Simulation summary

Mg2Cl3Br (space group P3m1) by PBE+D3(BJ) -> stiffness matrix element C13 6.72 GPa, stiffness matrix element C33 21.97 GPa, stiffness matrix element C44 4.96 GPa
CdSnS2 (space group P4/mmm, tetragonal) by DFT (PBEsol) -> stiffness matrix element C13 32.46 GPa, stiffness matrix element C33 146.0 GPa, stiffness matrix element C44 21.53 GPa, Poisson's ratio (Hill) 0.308, longitudinal wave speed cL in a polycrystal 4.430 km/s, transverse elastic wave velocity in the polycrystal 2.332 km/s
CuLi2I3 (space group P-3m1, trigonal) by DFT (PBEsol) -> stiffness matrix element C13 18.27 GPa, stiffness matrix element C33 50.76 GPa, stiffness matrix element C44 14.86 GPa
AlYN2 (space group R-3m, rhombohedral) by DFT-LDA -> stiffness matrix element C13 102.0 GPa, stiffness matrix element C33 434.2 GPa, stiffness matrix element C44 112.7 GPa
Al3As2Sb (space group I-4m2, tetragonal) by DFT-LDA -> stiffness matrix element C13 49.63 GPa, stiffness matrix element C33 100.8 GPa, stiffness matrix element C44 48.76 GPa
CdZn2S3 (space group P3m1) by DFT (PBE) -> stiffness matrix element C13 38.66 GPa, stiffness matrix element C33 119.7 GPa, stiffness matrix element C44 22.11 GPa, Poisson's ratio (Hill) 0.317, longitudinal wave speed cL in a polycrystal 4.765 km/s, transverse elastic wave velocity in the polycrystal 2.465 km/s
Be2Cd2Se3Te (space group P3m1) by DFT (PBEsol) -> stiffness matrix element C13 37.55 GPa, stiffness matrix element C33 131.6 GPa, stiffness matrix element C44 17.33 GPa, Poisson's ratio (Hill) 0.328, longitudinal wave speed cL in a polycrystal 4.024 km/s, transverse elastic wave velocity in the polycrystal 2.037 km/s
GaSc2YN4 (space group P4/mmm, tetragonal) by DFT (PBE) -> stiffness matrix element C13 119.0 GPa, stiffness matrix element C33 340.9 GPa, stiffness matrix element C44 127.0 GPa, Poisson's ratio (Hill) 0.223, longitudinal wave speed cL in a polycrystal 8.001 km/s, transverse elastic wave velocity in the polycrystal 4.779 km/s
Ti2CuRu (space group P4/mmm, tetragonal) by DFT (PBEsol) -> stiffness matrix element C13 144.4 GPa, stiffness matrix element C33 215.1 GPa, stiffness matrix element C44 70.58 GPa, polarization-averaged intraband plasma energy 4.311 eV, free-carrier plasma energy in the ab plane 4.191 eV, ωp ∥ c 4.540 eV
TaCo2Al (space group P4/mmm) by DFT (PBE) -> stiffness matrix element C13 147.7 GPa, stiffness matrix element C33 305.2 GPa, stiffness matrix element C44 117.0 GPa, Poisson's ratio (Hill) 0.299, longitudinal wave speed cL in a polycrystal 5.561 km/s, transverse elastic wave velocity in the polycrystal 2.979 km/s
wurtzite indium phosphide (space group P63mc, hexagonal) by DFT (PBE) -> stiffness matrix element C13 30.49 GPa, stiffness matrix element C33 119.3 GPa, stiffness matrix element C44 25.77 GPa, Poisson's ratio (Hill) 0.278, Vickers hardness (empirical model) 4.669 GPa, longitudinal wave speed cL in a polycrystal 4.686 km/s; vs measured: InP (F-43m): microindentation hardness = 4.1 GPa; InP (zincblende, F-43m): Poisson's ratio = 0.37 (single crystal, 300 K, stress and strain within (111) plane, derived from measured elastic constants, ultrasound velocity), longitudinal speed of sound = 5.13 km/s (300 K)
MoSeTe (space group P-6m2, hexagonal) by optB88-vdW -> stiffness matrix element C13 17.63 GPa, stiffness matrix element C33 63.09 GPa, stiffness matrix element C44 15.64 GPa